{"formula": "Hg5STe4", "sg": "Imm2", "case": "+3% biaxial strain in the (010) plane", "xc": "PET-OMAD-S (machine-learned potential)", "volume [Å³ per atom]": 33.6}